| formula | symmetry | system | functional | remark | formation energy [eV] |
|---|---|---|---|---|---|
| CsNa2Bi | P-3m1 | neutral Na vacancy (11-fold site), 32-atom cell, from the pure elements | DFT (PBEsol) | - | 1.40 |
| Hf3VO8 | C2/m | neutral O vacancy (site 1 of 3), 36-atom cell, from the pure elements | HSE06 hybrid DFT | doubtful: it includes the strain energy of another functional's geometry | 4.33 |